Simulation summary

| Compound | Case | Method | Remark | Adsorption energy E_ads (negative = exothermic) [eV] |
|---|---|---|---|---|
| InMe3 adsorbed on zinc-blende ZnS(110), with one H2S for each top Zn, a third of them split into SH and H | coverage 0.82 per nm², intact | r²SCAN+rVV10 | not checked against measurements | -0.86 |